With r2SCAN+rVV10, we obtain for a Cl atom (in Cl4Ta; bonded to Ta) of reacted TaCl5 (split into Cl4Ta (on Ga and O) and Cl (on Ga)) on bare (010) face of beta-Ga2O3 (adsorption density 0.73 nm⁻²) (remark: the surface is metastable, as it has a lower form; other products may be lower) a bond length Cl-Ta of 2.34 Å and a height above the adsorbate-free surface's top heavy atom of 3.9 Å.